DFT results

- Pb2GeSe3 [P3m1, trigonal]: DFT (PBEsol) E_f -0.42 eV per atom
- grattarolaite (Fe3PO7) [R3m, rhombohedral], -1.5% biaxial strain in the (0001) plane: PET-OMat-S (machine-learned potential) (remark: not the ground state; without LO-TO splitting) highest-frequency Γ mode without LO–TO splitting 1035 cm^-1
- Ho2Co3Ga9 [Cmcm, orthorhombic]: DFT (PBE) unit-cell edge length a 12.72 Å, cell parameter along the b axis 7.380 Å, c 9.409 Å
- ordered Ta0.5Nb0.5VO5 [Amm2, orthorhombic], +2% biaxial strain in the (001) plane: DFT (PBE) energy relative to the unstrained structure 6.029 meV per atom, average of the two in-plane principal stresses (tension taken as positive) 3.325 GPa
- AgO2 [Fd-3m, cubic]: DFT (PBE) (remark: doubtful) average DOS within approximately ±0.4 eV of the Fermi level 1.070 states/eV per atom
- MoSeTe [P-6m2, hexagonal]: PBE+D3(BJ) E_f -0.45 eV per atom
- ordered SnGe1.5Si0.5N4 [Cm, monoclinic], +2.4% uniaxial strain along [001], other dimensions held: HSE06@PBE computed Eg^dir 1.967 eV
- PtNi4 [R-3m]: DFT (PBE) average DOS within approximately ±0.2 eV of the Fermi level 1.661 states/eV per atom, DOS spin polarization near EF -78.05 %, largest on-site spin moment 0.729 μB